DFT results

1. amorphous SiO2 with 4.1 OH/nm², reaction O-H* + Ru(tmm)(CO)3 → O-Ru(CO)3(tmm·H)* (Ru(tmm)(CO)3 = tricarbonyl(trimethylenemethane)ruthenium) at a full inhibitor layer of 1,3-dimethylimidazol-2-ylidene (bound by IMe + H* → C5H9N2*; 0.7 per nm²), 1.45 nm² surface unit cell: r²SCAN+rVV10 (remark: one patch of a glass that a learned potential made; the slab has a lower form) r‡(H–C) for the reacting atoms 1.64 Å, r‡(Ru–O) for the reacting atoms 2.38 Å, r‡(O–H) for the reacting atoms 1.08 Å, r‡(Ru–C) for the reacting atoms 3.32 Å